Y₂Sc₄O₉ [No. 8], neutral Oᵢ, 30-atom cell, chemical potentials of the pure elements | r²SCAN+D3(BJ)-ATM (remark: doubtful: it includes the strain energy of another functional's geometry) | formation energy: 1.1 eV
ZnTa2O6 [Imm2], (100) surface, 11.3 Å film | PBEsol | ionization potential: 6.9 eV
YLuBi₂O₈ [No. 5] | r²SCAN | shear modulus (Hill average): 59.24 GPa | Young's modulus (Hill average): 156.3 GPa | Poisson's ratio (Hill average): 0.320 | longitudinal speed of sound in a polycrystal: 5.082 km/s | transverse speed of sound in a polycrystal: 2.616 km/s | elastic Debye temperature: 371.4 K
WRu₃(100) surface [No. 139], 3.8 Å thin film | r²SCAN+SOC | density of states within about 0.2 eV of the Fermi level: 1.473 states/eV per atom
ZrSnS4 [C2/c], sheet, 1 layer | LDA | ionization potential: 6.9 eV
silicon(IV) selenide [No. 115] | rSCAN (remark: doubtful) | hole mass (harmonic mean over directions): 0.725 m_e
Y₂Sc₂O [No. 123] | TM | density of states within about 0.4 eV of the Fermi level: 1.136 states/eV per atom
TiTa₂W₈, thin film exposing the (001) face, approximately 14 Å thick, indexed in the unit cell of the ordered structure | PBEsol | density of states within about 0.2 eV of the Fermi level: 0.774 states/eV per atom
CsAuTe₂Se [No. 15] | r²SCAN | formation energy: -0.5 eV/atom
ordered SnS₀.₂Te₀.₈(112̄0) surface [No. 166], 6.6 Å thin film | r²SCAN | ionization potential: 4.4 eV
In4Se3S, neutral In vacancy (site 8 of 8) in a sheet, 32-atom cell | PBEsol (remark: doubtful) | electron affinity: 5.7 eV
RuBiSb(100) surface [No. 14], 11.4 Å thin film | HLE16 | calculated band gap: 0.0 eV
Y₃CuO [No. 63], neutral V_O, 30-atom cell, chemical potentials of the pure elements | r²SCAN | formation energy: 6.5 eV
LaFe₂AsN [No. 63] | MACE-MPA-0 (machine-learned potential) | volume: 14 Å³/atom
InB₃P₂As₂ [No. 38], Cd_In, 16.7% Cd doping | r²SCAN | density of states within about 0.4 eV of the Fermi level: 0.063 states/eV per atom
Y₂CuGa(110) surface [No. 225], 7.4 Å thin film | HSE06 | density of states within about 0.2 eV of the Fermi level: 0.527 states/eV per atom